Relaxed structures from a DFT study of these cases:
- a layer of atomic N on the stepped Ir(211) surface; 5.5 N atoms/nm²
- subsurface interstitial N under the stepped Ir(211) surface
- inward diffusion of N at the stepped Ir(211) surface
- outward diffusion of N at the stepped Ir(211) surface
- the transition state for diffusion of N into the stepped Ir(211) surface

They can include metastable forms, forms that only their symmetry keeps from distorting, and reference structures, such as a clean host or a free molecule. Many lattices were held, and may come from another functional. Learned potentials proposed many of the starting structures, and made any amorphous part.

A slab (56 Ir and 4 N atoms), relaxed in rev-vdW-DF2 with the first 16 atoms held:
60
Lattice="8.6346 0 0 -1.7269 8.4602 0 0 0 23.7" pbc="T T F"
Ir 4.317 1.762 5.5
Ir 6.044 3.878 5.5
Ir -0.864 5.993 5.5
Ir 0.864 8.108 5.5
Ir 6.908 1.41 6.288
Ir 0 3.525 6.288
Ir 1.727 5.64 6.288
Ir 3.454 7.755 6.288
Ir 0.864 1.058 7.076
Ir 2.59 3.173 7.076
Ir 4.317 5.288 7.076
Ir 6.044 7.403 7.076
Ir 3.454 0.705 7.865
Ir 5.181 2.82 7.865
Ir 6.908 4.935 7.865
Ir 0 7.05 7.865
Ir 6.061 0.337 8.633
Ir 7.791 2.451 8.622
Ir 0.88 4.567 8.633
Ir 2.611 6.681 8.622
Ir 1.739 2.105 9.425
Ir 3.466 4.217 9.428
Ir 5.193 6.335 9.425
Ir -1.715 8.447 9.428
Ir 4.323 1.755 10.203
Ir 6.053 3.877 10.206
Ir -0.857 5.985 10.203
Ir 0.872 8.107 10.206
Ir 6.918 1.409 10.964
Ir 0.001 3.517 10.968
Ir 1.737 5.639 10.964
Ir 3.455 7.747 10.968
Ir 0.871 1.047 11.778
Ir 2.59 3.173 11.776
Ir 4.325 5.277 11.778
Ir 6.044 7.403 11.776
Ir 5.195 2.806 12.526
Ir 0.014 7.036 12.526
Ir 3.447 0.715 12.579
Ir 6.901 4.945 12.579
Ir 7.793 2.444 13.303
Ir 2.612 6.674 13.303
Ir 6.059 0.347 13.357
Ir 0.879 4.577 13.357
Ir 1.721 2.123 14.123
Ir 5.174 6.353 14.123
Ir 8.614 0.01 14.179
Ir 3.433 4.24 14.179
Ir 4.319 1.703 14.945
Ir 6.071 3.889 14.92
Ir -0.862 5.933 14.945
Ir 0.89 8.119 14.92
Ir 6.899 1.33 15.716
Ir 0.057 3.554 15.709
Ir 1.718 5.56 15.716
Ir 3.511 7.785 15.709
N 4.372 3.476 15.784
N -0.809 7.706 15.784
N 8.014 2.267 16.855
N 2.833 6.497 16.854

A slab (56 Ir and 4 N atoms), relaxed in rev-vdW-DF2 with the first 16 atoms held:
60
Lattice="8.6346 0 0 -1.7269 8.4602 0 0 0 23.7" pbc="T T F"
Ir 4.317 1.762 5.5
Ir 6.044 3.878 5.5
Ir -0.864 5.993 5.5
Ir 0.864 8.108 5.5
Ir 6.908 1.41 6.288
Ir 0 3.525 6.288
Ir 1.727 5.64 6.288
Ir 3.454 7.755 6.288
Ir 0.864 1.058 7.076
Ir 2.59 3.173 7.076
Ir 4.317 5.288 7.076
Ir 6.044 7.403 7.076
Ir 3.454 0.705 7.865
Ir 5.181 2.82 7.865
Ir 6.908 4.935 7.865
Ir 0 7.05 7.865
Ir 6.064 0.336 8.625
Ir 7.792 2.45 8.63
Ir 0.884 4.566 8.625
Ir 2.612 6.681 8.63
Ir 1.746 2.1 9.427
Ir 3.472 4.215 9.427
Ir 5.2 6.33 9.427
Ir -1.708 8.445 9.427
Ir 4.329 1.753 10.214
Ir 6.051 3.872 10.204
Ir -0.851 5.983 10.214
Ir 0.87 8.102 10.204
Ir 6.918 1.411 10.97
Ir 0.002 3.516 10.97
Ir 1.737 5.641 10.97
Ir 3.456 7.746 10.97
Ir 0.862 1.059 11.774
Ir 2.586 3.176 11.767
Ir 4.316 5.289 11.774
Ir 6.04 7.406 11.767
Ir 3.462 0.703 12.556
Ir 5.185 2.813 12.556
Ir 6.916 4.933 12.556
Ir 0.004 7.043 12.556
Ir 6.068 0.334 13.313
Ir 7.788 2.455 13.346
Ir 0.888 4.564 13.313
Ir 2.607 6.686 13.346
Ir 1.752 2.111 14.141
Ir 3.464 4.208 14.141
Ir 5.206 6.341 14.141
Ir -1.717 8.438 14.141
Ir 6.001 3.913 14.835
Ir 0.821 8.143 14.835
Ir 4.271 1.801 14.886
Ir -0.909 6.031 14.886
Ir 6.997 1.375 15.776
Ir 0.054 3.446 15.776
Ir 1.817 5.605 15.776
Ir 3.507 7.676 15.776
N 5.19 1.052 16.44
N 0.009 5.282 16.44
N -0.297 2.007 16.903
N 3.157 6.236 16.903

A slab (56 Ir and 4 N atoms), relaxed in rev-vdW-DF2 with the first 16 atoms held:
60
Lattice="8.6346 0 0 -1.7269 8.4602 0 0 0 23.7" pbc="T T F"
Ir 4.317 1.762 5.5
Ir 6.044 3.878 5.5
Ir -0.864 5.993 5.5
Ir 0.864 8.108 5.5
Ir 6.908 1.41 6.288
Ir 0 3.525 6.288
Ir 1.727 5.64 6.288
Ir 3.454 7.755 6.288
Ir 0.864 1.058 7.076
Ir 2.59 3.173 7.076
Ir 4.317 5.288 7.076
Ir 6.044 7.403 7.076
Ir 3.454 0.705 7.865
Ir 5.181 2.82 7.865
Ir 6.908 4.935 7.865
Ir 0 7.05 7.865
Ir 6.063 0.333 8.623
Ir 7.792 2.45 8.63
Ir 0.887 4.568 8.623
Ir 2.614 6.679 8.62
Ir 1.746 2.099 9.424
Ir 3.469 4.216 9.431
Ir 5.198 6.333 9.431
Ir -1.707 8.445 9.424
Ir 4.325 1.755 10.213
Ir 6.047 3.876 10.214
Ir -0.855 5.986 10.213
Ir 0.87 8.103 10.2
Ir 6.914 1.408 10.957
Ir 0.004 3.519 10.957
Ir 1.739 5.636 10.973
Ir 3.46 7.744 10.973
Ir 0.867 1.055 11.777
Ir 2.588 3.169 11.774
Ir 4.316 5.289 11.782
Ir 6.047 7.406 11.773
Ir 3.469 0.694 12.544
Ir 0.013 7.037 12.544
Ir 5.185 2.815 12.574
Ir 6.913 4.932 12.574
Ir 6.069 0.337 13.307
Ir 7.802 2.442 13.301
Ir 0.883 4.56 13.307
Ir 2.605 6.685 13.344
Ir 3.455 4.204 14.136
Ir 5.206 6.349 14.136
Ir 1.733 2.1 14.176
Ir -1.712 8.457 14.176
Ir 0.824 8.139 14.829
Ir 4.232 1.777 14.897
Ir 5.977 3.932 14.926
Ir -0.894 6.073 14.897
Ir 6.908 1.39 15.636
Ir 0.019 3.528 15.635
Ir 1.841 5.607 15.781
Ir 3.509 7.649 15.781
N 5.132 1.005 16.45
N 0.041 5.345 16.45
N 6.881 3.194 16.467
N 3.234 6.171 16.883

A slab (56 Ir and 4 N atoms), relaxed in rev-vdW-DF2 with the first 16 atoms held:
60
Lattice="8.6346 0 0 -1.7269 8.4602 0 0 0 23.7" pbc="T T F"
Ir 4.317 1.762 5.5
Ir 6.044 3.878 5.5
Ir -0.864 5.993 5.5
Ir 0.864 8.108 5.5
Ir 6.908 1.41 6.288
Ir 0 3.525 6.288
Ir 1.727 5.64 6.288
Ir 3.454 7.755 6.288
Ir 0.864 1.058 7.076
Ir 2.59 3.173 7.076
Ir 4.317 5.288 7.076
Ir 6.044 7.403 7.076
Ir 3.454 0.705 7.865
Ir 5.181 2.82 7.865
Ir 6.908 4.935 7.865
Ir 0 7.05 7.865
Ir 6.062 0.335 8.62
Ir 7.79 2.452 8.627
Ir 0.884 4.568 8.62
Ir 2.61 6.681 8.627
Ir 1.74 2.104 9.431
Ir 3.469 4.219 9.429
Ir 5.195 6.333 9.429
Ir -1.714 8.449 9.431
Ir 4.325 1.756 10.215
Ir 6.05 3.873 10.207
Ir -0.855 5.986 10.215
Ir 0.868 8.104 10.207
Ir 6.913 1.405 10.967
Ir 0.007 3.521 10.967
Ir 1.736 5.635 10.971
Ir 3.461 7.748 10.971
Ir 0.861 1.06 11.791
Ir 2.595 3.165 11.778
Ir 4.315 5.29 11.786
Ir 6.053 7.4 11.778
Ir 3.459 0.701 12.558
Ir 5.176 2.81 12.553
Ir 6.917 4.942 12.553
Ir 0.006 7.046 12.558
Ir 6.072 0.32 13.3
Ir 7.779 2.461 13.343
Ir 0.901 4.563 13.3
Ir 2.608 6.684 13.368
Ir 1.742 2.117 14.187
Ir 3.462 4.222 14.172
Ir 5.191 6.339 14.172
Ir -1.724 8.446 14.188
Ir 6.009 3.906 14.83
Ir 0.833 8.133 14.846
Ir 4.258 1.812 14.918
Ir -0.923 6.04 14.918
Ir 6.953 1.467 15.623
Ir -0.047 3.469 15.623
Ir 1.738 5.631 15.663
Ir 3.465 7.745 15.664
N 5.258 1.093 16.471
N -0.02 5.204 16.471
N 2.847 5.735 17.479
N 3.584 6.638 17.479

A slab (56 Ir and 4 N atoms), relaxed in rev-vdW-DF2 with the first 16 atoms held:
60
Lattice="8.6346 0 0 -1.7269 8.4602 0 0 0 23.7" pbc="T T F"
Ir 4.317 1.762 5.5
Ir 6.044 3.878 5.5
Ir -0.864 5.993 5.5
Ir 0.864 8.108 5.5
Ir 6.908 1.41 6.288
Ir 0 3.525 6.288
Ir 1.727 5.64 6.288
Ir 3.454 7.755 6.288
Ir 0.864 1.058 7.076
Ir 2.59 3.173 7.076
Ir 4.317 5.288 7.076
Ir 6.044 7.403 7.076
Ir 3.454 0.705 7.865
Ir 5.181 2.82 7.865
Ir 6.908 4.935 7.865
Ir 0 7.05 7.865
Ir 6.058 0.335 8.623
Ir 7.792 2.451 8.627
Ir 0.886 4.571 8.624
Ir 2.612 6.681 8.626
Ir 1.745 2.103 9.431
Ir 3.466 4.218 9.434
Ir 5.195 6.338 9.415
Ir -1.716 8.446 9.412
Ir 4.323 1.759 10.219
Ir 6.043 3.877 10.21
Ir -0.857 5.987 10.211
Ir 0.87 8.105 10.206
Ir 6.915 1.411 10.964
Ir 0.003 3.518 10.957
Ir 1.737 5.638 10.979
Ir 3.461 7.755 10.988
Ir 0.862 1.054 11.77
Ir 2.588 3.168 11.776
Ir 4.32 5.289 11.775
Ir 6.056 7.399 11.754
Ir 0.006 7.046 12.547
Ir 3.464 0.695 12.561
Ir 5.177 2.813 12.559
Ir 6.91 4.946 12.551
Ir 6.078 0.327 13.301
Ir 7.797 2.458 13.326
Ir 0.872 4.586 13.294
Ir 2.616 6.678 13.35
Ir 5.175 6.33 14.135
Ir 1.722 2.102 14.244
Ir 3.441 4.238 14.246
Ir -1.702 8.45 14.166
Ir 6.06 3.905 14.84
Ir 0.81 8.093 14.847
Ir -0.949 6.055 14.911
Ir 4.293 1.768 15.036
Ir 6.994 1.441 15.609
Ir -0.083 3.518 15.633
N 2.851 2.95 15.667
Ir 1.696 5.672 15.809
Ir 3.537 7.683 15.769
N 5.384 1.016 16.545
N -0.097 5.257 16.506
N 3.015 6.331 16.933

A slab (56 Ir and 4 N atoms), relaxed in rev-vdW-DF2 with the first 16 atoms held:
60
Lattice="8.6346 0 0 -1.7269 8.4602 0 0 0 23.7" pbc="T T F"
Ir 4.317 1.762 5.5
Ir 6.044 3.878 5.5
Ir -0.864 5.993 5.5
Ir 0.864 8.108 5.5
Ir 6.908 1.41 6.288
Ir 0 3.525 6.288
Ir 1.727 5.64 6.288
Ir 3.454 7.755 6.288
Ir 0.864 1.058 7.076
Ir 2.59 3.173 7.076
Ir 4.317 5.288 7.076
Ir 6.044 7.403 7.076
Ir 3.454 0.705 7.865
Ir 5.181 2.82 7.865
Ir 6.908 4.935 7.865
Ir 0 7.05 7.865
Ir 6.058 0.331 8.627
Ir 7.795 2.448 8.629
Ir 0.887 4.574 8.627
Ir 2.604 6.687 8.635
Ir 1.737 2.107 9.434
Ir 3.456 4.209 9.399
Ir 5.202 6.347 9.399
Ir -1.717 8.452 9.434
Ir 4.32 1.763 10.222
Ir 6.062 3.863 10.194
Ir -0.863 5.991 10.222
Ir 0.866 8.106 10.211
Ir 6.913 1.411 10.974
Ir 0 3.52 10.974
Ir 1.722 5.638 10.999
Ir 3.454 7.76 11
Ir 4.386 5.231 11.635
Ir 0.852 1.067 11.795
Ir 2.592 3.178 11.772
Ir 6.039 7.399 11.772
Ir 3.447 0.722 12.562
Ir 5.165 2.814 12.59
Ir 6.91 4.952 12.59
Ir -0.018 7.053 12.562
Ir 6.083 0.324 13.326
Ir 0.899 4.55 13.326
Ir 7.772 2.467 13.35
Ir 2.455 6.808 13.421
N 3.955 5.583 13.484
Ir 1.74 2.101 14.215
Ir -1.711 8.45 14.215
Ir 3.36 4.083 14.538
Ir 5.305 6.466 14.536
Ir 6.048 3.875 14.889
Ir 0.795 8.163 14.875
Ir 4.266 1.75 14.983
Ir -0.862 6.046 14.983
Ir 6.945 1.458 15.644
Ir -0.04 3.48 15.644
Ir 1.745 5.629 15.911
Ir 3.469 7.74 15.91
N 5.279 1.13 16.565
N -0.052 5.178 16.565
N 2.923 6.427 17.102

A slab (56 Ir and 4 N atoms), relaxed in rev-vdW-DF2 with the first 16 atoms held:
60
Lattice="8.6346 0 0 -1.7269 8.4602 0 0 0 23.7" pbc="T T F"
Ir 4.317 1.762 5.5
Ir 6.044 3.878 5.5
Ir -0.864 5.993 5.5
Ir 0.864 8.108 5.5
Ir 6.908 1.41 6.288
Ir 0 3.525 6.288
Ir 1.727 5.64 6.288
Ir 3.454 7.755 6.288
Ir 0.864 1.058 7.076
Ir 2.59 3.173 7.076
Ir 4.317 5.288 7.076
Ir 6.044 7.403 7.076
Ir 3.454 0.705 7.865
Ir 5.181 2.82 7.865
Ir 6.908 4.935 7.865
Ir 0 7.05 7.865
Ir 6.053 0.328 8.627
Ir 7.792 2.451 8.625
Ir 0.89 4.579 8.626
Ir 2.61 6.682 8.635
Ir 1.736 2.115 9.429
Ir 3.469 4.227 9.44
Ir 5.187 6.331 9.44
Ir -1.725 8.451 9.428
Ir 4.314 1.754 10.2
Ir 6.051 3.872 10.186
Ir -0.856 5.998 10.2
Ir 0.862 8.109 10.192
Ir 6.916 1.402 10.959
Ir 0.01 3.518 10.959
Ir 1.734 5.64 11.006
Ir 3.455 7.748 11.006
Ir 0.853 1.066 11.778
Ir 2.6 3.178 11.787
Ir 4.357 5.256 11.836
Ir 6.041 7.392 11.786
Ir 5.193 2.756 12.499
Ir 6.973 4.936 12.497
Ir 3.445 0.708 12.55
Ir -0.005 7.059 12.55
Ir 6.046 0.341 13.315
Ir 7.768 2.47 13.306
Ir 0.875 4.584 13.315
Ir 2.544 6.736 13.401
N 4.595 5.069 13.842
Ir -0.005 0.038 14.196
Ir 1.689 2.111 14.196
Ir 3.115 4.228 14.723
Ir 5.113 6.682 14.734
Ir 5.967 3.942 14.786
Ir 0.772 8.183 14.837
Ir 4.2 1.84 14.909
Ir -0.964 6.092 14.908
Ir 6.878 1.522 15.608
Ir -0.115 3.532 15.608
Ir 1.561 5.774 15.993
Ir 3.285 7.894 15.999
N 5.199 1.32 16.535
N -0.25 5.219 16.533
N 2.601 6.686 17.231

A slab (56 Ir and 4 N atoms), relaxed in rev-vdW-DF2 with the first 16 atoms held:
60
Lattice="8.6346 0 0 -1.7269 8.4602 0 0 0 23.7" pbc="T T F"
Ir 4.317 1.762 5.5
Ir 6.044 3.878 5.5
Ir -0.864 5.993 5.5
Ir 0.864 8.108 5.5
Ir 6.908 1.41 6.288
Ir 0 3.525 6.288
Ir 1.727 5.64 6.288
Ir 3.454 7.755 6.288
Ir 0.864 1.058 7.076
Ir 2.59 3.173 7.076
Ir 4.317 5.288 7.076
Ir 6.044 7.403 7.076
Ir 3.454 0.705 7.865
Ir 5.181 2.82 7.865
Ir 6.908 4.935 7.865
Ir 0 7.05 7.865
Ir 6.061 0.332 8.624
Ir 7.785 2.451 8.626
Ir 0.888 4.574 8.619
Ir 2.612 6.681 8.629
Ir 1.745 2.101 9.412
Ir 3.472 4.222 9.426
Ir 5.191 6.337 9.439
Ir -1.712 8.445 9.419
Ir 4.324 1.762 10.22
Ir 6.042 3.874 10.209
Ir -0.855 5.987 10.211
Ir 0.866 8.104 10.21
Ir -0.022 3.538 10.92
Ir 6.908 1.403 10.954
Ir 1.746 5.652 10.972
Ir 3.472 7.739 10.988
Ir 0.881 1.049 11.792
Ir 2.6 3.157 11.789
Ir 4.32 5.267 11.791
Ir 6.071 7.41 11.777
Ir 3.512 0.653 12.557
Ir 5.179 2.79 12.594
Ir 6.901 4.951 12.556
Ir 0.021 7.033 12.574
N 1.242 2.502 13.248
Ir 6.096 0.316 13.312
Ir 0.9 4.594 13.304
Ir 7.772 2.458 13.351
Ir 2.627 6.67 13.372
Ir 3.484 4.189 14.215
Ir 5.204 6.334 14.168
Ir -1.691 8.402 14.233
Ir 6.036 3.884 14.84
Ir -0.889 6.021 14.926
Ir 0.859 8.104 14.868
Ir 4.353 1.753 14.968
Ir 1.821 2.046 15.003
Ir 7.026 1.419 15.662
Ir -0.094 3.526 15.745
Ir 1.796 5.598 15.82
Ir 3.543 7.667 15.811
N 5.359 1.033 16.527
N -0.01 5.3 16.54
N 3.131 6.25 16.937

A slab (56 Ir and 4 N atoms), relaxed in rev-vdW-DF2 with the first 16 atoms held:
60
Lattice="8.6346 0 0 -1.7269 8.4602 0 0 0 23.7" pbc="T T F"
Ir 4.317 1.762 5.5
Ir 6.044 3.878 5.5
Ir -0.864 5.993 5.5
Ir 0.864 8.108 5.5
Ir 6.908 1.41 6.288
Ir 0 3.525 6.288
Ir 1.727 5.64 6.288
Ir 3.454 7.755 6.288
Ir 0.864 1.058 7.076
Ir 2.59 3.173 7.076
Ir 4.317 5.288 7.076
Ir 6.044 7.403 7.076
Ir 3.454 0.705 7.865
Ir 5.181 2.82 7.865
Ir 6.908 4.935 7.865
Ir 0 7.05 7.865
Ir 6.034 0.336 8.629
Ir 7.784 2.457 8.643
Ir 0.878 4.596 8.629
Ir 2.636 6.66 8.62
Ir 1.795 2.269 9.355
Ir 6.771 8.364 9.354
Ir 3.494 4.227 9.46
Ir 5.192 6.306 9.46
Ir 4.346 1.751 10.245
Ir 6.057 3.868 10.234
Ir -0.847 5.967 10.245
Ir 1.046 7.959 10.247
N 1.28 0.718 10.364
Ir 6.936 1.405 11.012
Ir 0.011 3.499 11.012
Ir 1.758 5.587 11.036
Ir 3.512 7.736 11.036
Ir 2.605 3.143 11.824
Ir 4.331 5.277 11.836
Ir 6.076 7.395 11.824
Ir 0.817 1.096 12.186
Ir 3.483 0.684 12.615
Ir 5.172 2.808 12.613
Ir 6.918 4.947 12.613
Ir 0.027 7.027 12.615
Ir 6.088 0.317 13.352
Ir 7.718 2.512 13.43
Ir 0.908 4.548 13.352
Ir 2.616 6.678 13.409
Ir 3.456 4.213 14.216
Ir 5.199 6.347 14.216
Ir 1.785 2.131 14.379
Ir 6.905 8.401 14.38
Ir 6.005 3.91 14.916
Ir 0.825 8.14 14.902
Ir 4.281 1.803 14.986
Ir -0.91 6.021 14.986
Ir 6.955 1.452 15.695
Ir -0.031 3.471 15.695
Ir 1.779 5.601 15.836
Ir 3.503 7.713 15.836
N 5.258 1.087 16.544
N -0.013 5.207 16.544
N 3.071 6.306 16.965

A slab (56 Ir and 4 N atoms), relaxed in rev-vdW-DF2 with the first 16 atoms held:
60
Lattice="8.6346 0 0 -1.7269 8.4602 0 0 0 23.7" pbc="T T F"
Ir 4.317 1.762 5.5
Ir 6.044 3.878 5.5
Ir -0.864 5.993 5.5
Ir 0.864 8.108 5.5
Ir 6.908 1.41 6.288
Ir 0 3.525 6.288
Ir 1.727 5.64 6.288
Ir 3.454 7.755 6.288
Ir 0.864 1.058 7.076
Ir 2.59 3.173 7.076
Ir 4.317 5.288 7.076
Ir 6.044 7.403 7.076
Ir 3.454 0.705 7.865
Ir 5.181 2.82 7.865
Ir 6.908 4.935 7.865
Ir 0 7.05 7.865
Ir 6.054 0.332 8.633
Ir 7.772 2.43 8.596
Ir 0.895 4.588 8.594
Ir 2.609 6.686 8.636
Ir 1.769 2.083 9.42
Ir 3.462 4.224 9.446
Ir 5.188 6.339 9.439
Ir -1.714 8.454 9.437
Ir 4.33 1.761 10.226
Ir 6.036 3.883 10.215
Ir -0.865 5.998 10.219
Ir 0.865 8.101 10.215
Ir 0.062 3.478 10.775
Ir 6.906 1.422 10.976
Ir 1.721 5.641 10.995
Ir 3.45 7.751 11.003
Ir 0.864 1.057 11.808
Ir 2.589 3.172 11.803
Ir 4.277 5.297 11.795
Ir 6.036 7.445 11.78
Ir 3.459 0.7 12.582
Ir 5.177 2.81 12.597
N -0.377 3.862 12.601
Ir 6.749 5.071 12.585
Ir 0.01 7.045 12.589
Ir 6.044 0.307 13.331
Ir 2.638 6.724 13.395
Ir 7.73 2.255 13.523
Ir 1.076 4.672 13.541
Ir 1.782 2.088 14.245
Ir 3.523 4.2 14.216
Ir 5.195 6.369 14.209
Ir -1.682 8.391 14.256
Ir 6.051 3.875 14.907
Ir 0.834 8.128 14.88
Ir 4.291 1.79 14.954
Ir -0.891 6.004 14.984
Ir 0.005 3.414 15.723
Ir 6.981 1.389 15.766
Ir 1.801 5.593 15.928
Ir 3.475 7.677 15.852
N 5.238 1.051 16.525
N -0.014 5.163 16.555
N 3.207 6.221 16.976

A slab (56 Ir and 4 N atoms), relaxed in rev-vdW-DF2 with the first 16 atoms held:
60
Lattice="8.6346 0 0 -1.7269 8.4602 0 0 0 23.7" pbc="T T F"
Ir 4.317 1.762 5.5
Ir 6.044 3.878 5.5
Ir -0.864 5.993 5.5
Ir 0.864 8.108 5.5
Ir 6.908 1.41 6.288
Ir 0 3.525 6.288
Ir 1.727 5.64 6.288
Ir 3.454 7.755 6.288
Ir 0.864 1.058 7.076
Ir 2.59 3.173 7.076
Ir 4.317 5.288 7.076
Ir 6.044 7.403 7.076
Ir 3.454 0.705 7.865
Ir 5.181 2.82 7.865
Ir 6.908 4.935 7.865
Ir 0 7.05 7.865
Ir 6.056 0.337 8.637
Ir 7.779 2.478 8.636
Ir 0.911 4.549 8.616
Ir 2.582 6.687 8.632
Ir 0.07 0.154 9.353
Ir 5.039 6.248 9.359
Ir 1.772 2.111 9.455
Ir 3.465 4.191 9.458
Ir 4.341 1.746 10.24
Ir 6.054 3.861 10.24
Ir 0.889 8.095 10.23
Ir -0.674 5.838 10.253
N 6.468 7.056 10.349
Ir 6.927 1.395 11.01
Ir 0.022 3.46 11.018
Ir 1.791 5.623 11.039
Ir 3.478 7.74 11.036
Ir 0.885 1.035 11.832
Ir 2.606 3.152 11.82
Ir 4.345 5.277 11.842
Ir 6.016 7.458 12.164
Ir 3.463 0.693 12.592
Ir 5.182 2.809 12.606
Ir 6.94 4.929 12.628
Ir 0.032 7.025 12.614
Ir 5.996 0.359 13.41
Ir 7.794 2.44 13.402
Ir 0.912 4.55 13.35
Ir 2.622 6.667 13.414
Ir 1.763 2.096 14.242
Ir 3.462 4.208 14.216
Ir 5.174 6.309 14.323
Ir 0.048 0.005 14.39
Ir 6.025 3.88 14.9
Ir 0.834 8.153 14.899
Ir 4.263 1.806 14.985
Ir -0.894 6.023 14.973
Ir 6.957 1.452 15.7
Ir -0.009 3.443 15.674
Ir 1.798 5.581 15.836
Ir 3.473 7.712 15.877
N -0.001 5.182 16.515
N 5.248 1.101 16.552
N 3.064 6.294 16.998

A slab (56 Ir and 4 N atoms), relaxed in rev-vdW-DF2 with the first 16 atoms held:
60
Lattice="8.6346 0 0 -1.7269 8.4602 0 0 0 23.7" pbc="T T F"
Ir 4.317 1.762 5.5
Ir 6.044 3.878 5.5
Ir -0.864 5.993 5.5
Ir 0.864 8.108 5.5
Ir 6.908 1.41 6.288
Ir 0 3.525 6.288
Ir 1.727 5.64 6.288
Ir 3.454 7.755 6.288
Ir 0.864 1.058 7.076
Ir 2.59 3.173 7.076
Ir 4.317 5.288 7.076
Ir 6.044 7.403 7.076
Ir 3.454 0.705 7.865
Ir 5.181 2.82 7.865
Ir 6.908 4.935 7.865
Ir 0 7.05 7.865
Ir 6.062 0.33 8.624
Ir 7.791 2.452 8.63
Ir 0.888 4.569 8.621
Ir 2.611 6.682 8.626
Ir 1.743 2.101 9.425
Ir 3.468 4.221 9.429
Ir 5.196 6.333 9.427
Ir -1.709 8.446 9.428
Ir 4.33 1.759 10.205
Ir 6.045 3.876 10.206
Ir -0.86 5.983 10.214
Ir 0.871 8.107 10.207
Ir 6.914 1.41 10.957
Ir 0.001 3.521 10.961
Ir 1.738 5.637 10.977
Ir 3.458 7.748 10.981
Ir 0.86 1.056 11.784
Ir 2.591 3.165 11.758
Ir 4.322 5.286 11.78
Ir 6.054 7.402 11.779
Ir 0.024 7.034 12.53
Ir 3.45 0.698 12.566
Ir 5.173 2.811 12.558
Ir 6.925 4.956 12.579
Ir 6.07 0.323 13.296
Ir 7.774 2.458 13.333
Ir 0.898 4.566 13.301
Ir 2.603 6.684 13.347
Ir 1.767 2.153 14.148
Ir 3.463 4.215 14.145
Ir 5.176 6.332 14.138
Ir 8.601 0.013 14.191
Ir 6.025 3.897 14.841
Ir 4.257 1.8 14.915
Ir 0.847 8.141 14.917
Ir -0.912 5.974 14.997
Ir 6.909 1.47 15.628
Ir -0.018 3.427 15.621
Ir 1.834 5.552 15.81
Ir 3.491 7.697 15.778
N -0.823 7.797 15.818
N 5.219 1.074 16.485
N 0.088 5.097 16.548
N 3.155 6.264 16.908

A slab (56 Ir and 4 N atoms), relaxed in rev-vdW-DF2 with the first 16 atoms held:
60
Lattice="8.6346 0 0 -1.7269 8.4602 0 0 0 23.7" pbc="T T F"
Ir 4.317 1.762 5.5
Ir 6.044 3.878 5.5
Ir -0.864 5.993 5.5
Ir 0.864 8.108 5.5
Ir 6.908 1.41 6.288
Ir 0 3.525 6.288
Ir 1.727 5.64 6.288
Ir 3.454 7.755 6.288
Ir 0.864 1.058 7.076
Ir 2.59 3.173 7.076
Ir 4.317 5.288 7.076
Ir 6.044 7.403 7.076
Ir 3.454 0.705 7.865
Ir 5.181 2.82 7.865
Ir 6.908 4.935 7.865
Ir 0 7.05 7.865
Ir 6.063 0.336 8.618
Ir 7.792 2.45 8.616
Ir 0.888 4.571 8.626
Ir 2.612 6.684 8.631
Ir 1.741 2.105 9.426
Ir 3.469 4.22 9.434
Ir 5.194 6.334 9.429
Ir -1.707 8.445 9.425
Ir 4.328 1.76 10.213
Ir 6.051 3.874 10.207
Ir -0.854 5.985 10.214
Ir 0.87 8.102 10.201
Ir 6.935 1.406 10.947
Ir 0.007 3.517 10.963
Ir 1.732 5.638 10.982
Ir 3.464 7.757 10.972
Ir 0.865 1.061 11.782
Ir 2.592 3.16 11.767
Ir 4.319 5.285 11.774
Ir 6.047 7.4 11.772
Ir 5.195 2.794 12.534
Ir -0.001 7.055 12.549
Ir 3.456 0.684 12.562
Ir 6.915 4.952 12.559
Ir 6.084 0.324 13.299
Ir 7.796 2.453 13.338
Ir 0.822 4.549 13.342
Ir 2.634 6.771 13.407
Ir 1.726 2.092 14.198
Ir 3.561 4.126 14.166
Ir 5.187 6.354 14.169
Ir 6.906 8.429 14.186
N 2.107 5.297 14.661
Ir 6.016 3.876 14.818
Ir 4.264 1.76 14.912
Ir 0.765 8.155 14.867
Ir -0.969 6.035 14.984
Ir 6.994 1.46 15.631
Ir -0.099 3.519 15.694
Ir 3.516 7.734 15.803
Ir 1.383 5.921 16.344
N 5.294 1.127 16.473
N -0.41 5.175 16.695
N 2.992 6.523 17.1

A slab (56 Ir and 4 N atoms), relaxed in rev-vdW-DF2 with the first 16 atoms held:
60
Lattice="8.6346 0 0 -1.7269 8.4602 0 0 0 23.7" pbc="T T F"
Ir 4.317 1.762 5.5
Ir 6.044 3.878 5.5
Ir -0.864 5.993 5.5
Ir 0.864 8.108 5.5
Ir 6.908 1.41 6.288
Ir 0 3.525 6.288
Ir 1.727 5.64 6.288
Ir 3.454 7.755 6.288
Ir 0.864 1.058 7.076
Ir 2.59 3.173 7.076
Ir 4.317 5.288 7.076
Ir 6.044 7.403 7.076
Ir 3.454 0.705 7.865
Ir 5.181 2.82 7.865
Ir 6.908 4.935 7.865
Ir 0 7.05 7.865
Ir 6.059 0.332 8.632
Ir 7.792 2.453 8.624
Ir 0.889 4.574 8.622
Ir 2.608 6.678 8.63
Ir 1.742 2.105 9.426
Ir 3.47 4.222 9.428
Ir 5.198 6.333 9.424
Ir -1.71 8.446 9.426
Ir 4.326 1.764 10.212
Ir 6.049 3.879 10.207
Ir -0.855 5.985 10.212
Ir 0.874 8.102 10.2
Ir 6.929 1.42 10.954
Ir 0.006 3.524 10.972
Ir 1.733 5.633 10.992
Ir 3.469 7.754 10.968
Ir 0.862 1.055 11.771
Ir 2.589 3.161 11.757
Ir 4.313 5.279 11.784
Ir 6.045 7.403 11.772
Ir 3.463 0.69 12.548
Ir 5.168 2.814 12.552
Ir 6.923 4.948 12.558
Ir 0.01 7.043 12.555
Ir 6.074 0.33 13.304
Ir 7.775 2.452 13.319
Ir 2.637 6.725 13.349
Ir 0.907 4.612 13.371
Ir 1.734 2.042 14.142
Ir 3.444 4.198 14.188
Ir 5.158 6.331 14.155
Ir 6.909 8.43 14.174
Ir 6.019 3.88 14.828
Ir 0.791 8.132 14.842
Ir 4.276 1.77 14.895
Ir -0.975 6.024 14.929
N 1.82 4.509 15.307
Ir 7.015 1.463 15.629
Ir -0.012 3.47 15.63
Ir 3.531 7.689 15.766
N 5.315 1.09 16.431
Ir 1.45 6.13 16.373
N -0.317 5.227 16.577
N 3.163 6.471 17.099
